Calculated properties

formula	symmetry	functional	result	experimental value
PdRu₅Ge₂Si	Amm2	PBEsol	volumetric mass density 10.35 g/cm^3; mean nearest-neighbour distance 2.412 Å; a 3.750 Å; unit cell dimension b 10.99 Å; length of lattice vector c 6.112 Å; mean radius of the first coordination shell around the ruthenium site 2.637 Å	-
epsilon-iron	-	PBEsol	volumetric mass density 9.450 g/cm^3; mean nearest-neighbour distance 2.378 Å; a 2.429 Å; length of lattice vector c 3.840 Å; average distance from the Fe site to its 12 nearest neighbors 2.404 Å	Fe (Im-3m): density = 7.86 g/cm³ (pure)